Computed values

With HSE06, we obtain for the vacancy-N pair (V_La–N_O) in hexagonal lanthanum(III) oxide in P-3m1 (charge +1, spin 1/2, on the O site with 4 La at a mean 2.39 Å, about C1 symmetry, nucleus: La with 7 O at 2.35 to 2.68 Å and 1 N at 3.24 Å, 3.24 Å from the atom with the most spin) (remark: the isotropic part lacks core polarization) a principal ¹³⁹La hyperfine value (smallest in size) of 0.46 MHz, a principal ¹³⁹La hyperfine value (middle in size) of -2.41 MHz and a principal ¹³⁹La hyperfine value (largest in size) of -3.40 MHz.